DFT results

| crystal | space group | functional | lowest optical phonon at the zone centre (negative if imaginary) [cm⁻¹] | mean lattice thermal conductivity at 300 K [W/(m K)] | lattice thermal conductivity across the c axis at 300 K [W/(m K)] | lattice thermal conductivity along the c axis at 300 K [W/(m K)] | mean lattice thermal conductivity at 300 K with a single isotope of each element [W/(m K)] |
|---|---|---|---|---|---|---|---|
| SrPbF₄ | R-3m | DFT (r2SCAN) | 68.36 | 2.676 | 2.828 | 2.374 | 2.677 |